First-principles data

formula; system; theory; monoclinic angle [°]; cell volume divided by the number of cation sites [Å³]
Hf0.5Zr0.5O2:Ta,N (P21/c monoclinic) with 12.5% cation-site Ta and 6.25% anion-site N; stress-free, Hf14Zr14Ta4O60N4 SQS supercell, one configuration; r²SCAN+rVV10; 99.3; 34.37
monoclinic (P21/c) HfO2 with Ag on 6.25% of the cation sites and compensating vacancies on 4.69% of the O sites; stress-free, one quasi-random Hf30Ag2O61 cell; r²SCAN+rVV10; 99.2; 34.41
monoclinic (P21/c) ZrO2 with C on 1.56% of the anion sites and compensating vacancies on 1.56% of the O sites; stress-free, Zr32CO62 cell; r²SCAN+rVV10; 99.4; 35.25
monoclinic (P21/c) Hf0.5Zr0.5O2 with La on 6.25% of the cation sites and W on 3.12% of the cation sites; stress-free, one quasi-random Zr15Hf14La2WO64 cell; r²SCAN+rVV10; 98.8; 35.31
Na-doped m-Hf0.5Zr0.5O2 (P21/c), 6.25 cat% Na, with 4.69% compensating O vacancies; stress-free, Hf15Zr15Na2O61 SQS supercell, one configuration; r²SCAN+rVV10; 99.2; 34.86